{"formula": "amorphous SiO2 with 4.1 OH per nm²", "case": "reaction O-[C4H12NSi]* + HfCp2Cl2 → O-Hf(C5H5)2Cl* + [C4H12NSi]Cl (HfCp2Cl2 = dichlorobis(cyclopentadienyl)hafnium) at a full inhibitor layer of bis(dimethylamino)dimethylsilane (bound by SiMe2(NMe2)2 + H* → SiC4H12N* + C2H7N; 2.1 per nm²), 1.45 nm² cell, gas at 10 Pa", "xc": "transition-state theory on optB88-vdW//r²SCAN+rVV10", "remark": "not checked against measurements; a higher saddle may lie on the way; one patch of a glass that a learned potential made; the slab has a lower form; with estimated vibrations", "lg(k/s⁻¹) for the reaction starting from the adsorbed state, 250 °C": -19.2}